{"formula": "Ti6C5O", "sg": "C2/m", "case": "(010) face, thickness t = 13.6 Å", "xc": "DFT (r2SCAN)", "surface energy [J/m²]": 4.2}